DFT-r2SCAN predicts that CuBa2Fe2N3 in C2/c has a cell volume per atom of 17.2 A^3/atom.
DFT-PBEsol predicts that Sr8Te3SeH8 in C2/m has a cell volume per atom of 21.2 A^3/atom.
rVV10 gives C6H11NSe5 in P1 (remark: doubtful) a harmonic mean of the directional hole effective masses of 2.833 m_0.
DFT-r2SCAN predicts that Lu2ScNbO7 in Cm (on the lattice of Lu2AlNbO7) has a calculated bandgap of 4.39 eV.
DFT-PBEsol predicts that scheelite-type NaO4I (biaxial ε∥ = +0.5%, (001) plane) has a unit-cell parameter a of 5.367 Å, a c of 11.68 Å, a ρ_calc of 4.223 g/cm3, an average nearest-neighbor distance of 1.917 Å, a smallest first-neighbour distance of sodium of 2.536 Å and a longest Na bond length in the first coordination shell of 2.548 Å. As measured, unstrained NaO4I (scheelite type, I41/a) has a = 5.32, c = 11.93 Å. As measured, unstrained NaO4I (tetragonal, I41/a) has a density of 4174 kg/m³, or 4.174 g/cm³ (298 K).
SCAN gives CsKTeSe in P3m1 (+2.4% uniaxial strain along [11-20]) a harmonic mean of the directional hole effective masses of 1.827 m_0.
DFT-HSE06 predicts that Mg2CdZnS4 in P3m1 ((0001) plane strained biaxially by +2.4%, remaining dimensions unchanged) has a me* of 0.23 m_0.
MACE-MPA-0 (machine-learned potential) gives LaAu2ZnIn in P4/nmm (remark: doubtful: it relaxed to a cell whose proportions differ from the given one's by over 8%; without LO-TO splitting) a highest phonon wavenumber at q = 0 (without LO–TO splitting) of 174 1/cm.